Computed values

InGaAs2 (P-4m2), Mg migration by the interstitial mechanism, ordered zinc-blende, charge +2
functional: HSE
migration barrier in the (0 0 1) plane: 0.88 eV

wurtzite gallium nitride (P6<sub>3</sub>mc, #186), migration of the zinc interstitial, q=+2
functional: r²SCAN
migration barrier in the (0 0 1) plane: 1.08 eV
three-dimensional diffusion barrier (upper limit): 1.15 eV

thortveitite-type scandium pyrogermanate, migration of the scandium vacancy, ion charge: 3, path: the easiest
functional: HSE06 on a learned potential's paths
migration energy barrier: 1.77 eV

β-gallium oxide (C2/m, #12), migration of the argon interstitial, q=0
functional: r²SCAN
migration energy barrier along the [0 1 0] direction: 0.31 eV
upper bound on the migration barrier in the (2 0 -1) plane: 2.60 eV
three-dimensional diffusion barrier (upper limit): 2.78 eV

wurtzite beryllium oxide, migration of the nitrogen interstitial, q=-1
functional: CCSD(T) embedded in RPA+
remark: this method missed its lab check
3D migration barrier: 1.77 eV

Ba<sub>5</sub>SrO<sub>6</sub> (C2/m, #12), migration of the barium vacancy, ion charge: 2, path: the easiest
functional: r²SCAN on a learned potential's paths
migration energy barrier: 1.32 eV

polar orthorhombic hafnium oxide (Pca2<sub>1</sub>, #29), strontium–vacancy pair moving on the hafnium sublattice, q=-6
functional: r²SCAN
migration energy barrier along the [0 0 1] direction: 2.81 eV
highest solute-jump saddle-point energy E<sub>sp</sub>: 2.81 eV
upper bound on the migration barrier in the (0 1 0) plane: 3.23 eV
three-dimensional diffusion barrier (upper limit): 4.26 eV

fluorite-type calcium fluoride (Fm-3m, #225), migration of the germanium interstitial, q=0
functional: r²SCAN
3D migration barrier: 0.84 eV

α-quartz silica (P3<sub>2</sub>21, #154), migration of the tin interstitial, q=0
functional: r²SCAN
remark: r2SCAN's barrier changed by +0.57 eV from the smaller supercell to the larger, so it may not be converged in the cell's size; The lowest form's or the saddle's largest moves, in the smaller cell and then in HSE06, add up to over 0.8 Å, so HSE06's value is less sure
migration energy barrier along the [0 0 1] direction: 0.93 eV
three-dimensional diffusion barrier (upper limit): 1.62 eV

rutile titanium dioxide, migration of the gold interstitial, q=+3
functional: RPA+ on HSE06's orbitals
remark: The test that the top is a first-order saddle didn't settle; this method missed its lab check
diffusion barrier along [0 0 1]: 0.85 eV

ε1-Cu3Ge (Pmmn), Cu migration by the vacancy mechanism, path: the easiest
functional: r²SCAN on a learned potential's paths
migration energy barrier: 0.49 eV

ZnTe, W migration by the interstitial mechanism, zinc-blende, charge 0, unpaired electrons: 4
functional: HSE
remark: The search reached its limit of time before it had tried every likely hop, so a lower path is likelier than usual; this method missed its lab check
3D migration barrier: 0.81 eV

diamond-cubic silicon, migration of the iron interstitial, q=0, unpaired electrons: 2
functional: HSE
3D migration barrier: 0.73 eV

α-quartz germanium dioxide (P3<sub>1</sub>21, #152), migration of the tantalum interstitial, q=+2, unpaired electrons: 1
functional: HSE
remark: In r2SCAN a form with the displaced host atom further from the guest, or the host further rearranged, lies up to 0.3 eV below the lowest compact form
migration energy barrier along the [0 0 1] direction: 0.88 eV

fcc rhodium (Fm-3m, #225), zinc–vacancy pair moving on the rhodium sublattice
functional: r²SCAN
3D migration barrier: 1.67 eV
highest solute-jump saddle-point energy E<sub>sp</sub>: 0.71 eV
Q (diffusion): 3.48 eV
formation energy of a vacancy: 1.81 eV
solute–vacancy pair binding energy (negative = repulsive): 0.01 eV

corundum alumina, magnesium–vacancy pair moving on the aluminum sublattice, q=-4
functional: RPA+ on HSE06's orbitals
remark: 1 of the search's elastic bands or relaxations gave no result, which could hide a lower path; The guest and the vacancy have formal charges of one sign, so they may repel, and be kept together only by the definition; this method missed its lab check
migration barrier in the (0 0 1) plane: 2.60 eV

Cs2NaCoCl6 (Immm), Cl migration by the vacancy mechanism, charge: -1, path: the easiest
functional: r²SCAN+U+rVV10 on a learned potential's paths
migration energy barrier: 0.77 eV

monoclinic zirconia, lanthanum–vacancy pair moving on the zirconium sublattice, q=-5
functional: r²SCAN
remark: this method missed its lab check
diffusion barrier along [0 0 1]: 2.77 eV

zinc-blende indium phosphide, migration of the tungsten interstitial, q=+1, unpaired electrons: 1
functional: RPA+ on r²SCAN's orbitals
remark: The search reached its limit of time before it had tried every likely hop, so a lower path is likelier than usual; If the spin changes on the way, to 3 unpaired electrons, the barrier in r2SCAN could be as low as 0.95 eV; If the spin changes on the way, to 3 unpaired electrons, the barrier in HSE06 could be as low as 0.78 eV
3D migration barrier: 1.23 eV

zinc-blende ZnS, migration of the hydrogen interstitial, q=+1
functional: RPA+ on r²SCAN's orbitals
remark: this method missed its lab check
3D migration barrier: 0.67 eV

zircon-type hafnium silicate, migration of the phosphorus interstitial, q=+5
functional: CCSD(T) embedded in RPA+
remark: r2SCAN's barrier changed by -0.31 eV from the smaller supercell to the larger, so it may not be converged in the cell's size; In r2SCAN a form with the displaced host atom further from the guest, or the host further rearranged, lies up to 0.6 eV below the lowest compact form; r2SCAN's value in the smaller cell, where this and the later corrections are taken, differs from the larger cell's by 0.31 eV; this method missed its lab check
diffusion barrier along [0 0 1]: 1.49 eV

GaP, Au migration by the interstitial mechanism, zinc-blende, charge +1
functional: r²SCAN
3D migration barrier: 0.51 eV

ordered zinc-blende SiGe (F-43m, #216), migration of the iron interstitial, q=0, unpaired electrons: 2
functional: HSE
remark: The search reached its limit of time before it had tried every likely hop, so a lower path is likelier than usual
3D migration barrier: 0.80 eV

SiC (F-43m), Se migration by the vacancy mechanism, 3C, on Si's site, paired with a vacancy of Si, charge +1, unpaired electrons: 1
functional: HSE
3D migration barrier: 6.56 eV
highest solute-jump saddle-point energy E<sub>sp</sub>: 6.26 eV